{"compound": "rutile TiO2 supercell (8 formula units) with 1 Sn substituting for Ti", "system": "no external stress", "method": "r²SCAN+rVV10", "remark": "not checked against measurements", "energy relative to 0.875 rutile TiO2 + 0.125 rutile SnO2 [meV per formula unit]": 38.9}
{"compound": "coherent rutile TiO2/SnO2 multilayer with periodic (001) stacking", "system": "repeating sequence of 7 then 1 cation planes, unstressed cell", "method": "DFT-LDA", "remark": "not checked against measurements", "energy relative to 0.875 rutile TiO2 + 0.125 rutile SnO2 [meV per formula unit]": 39.7}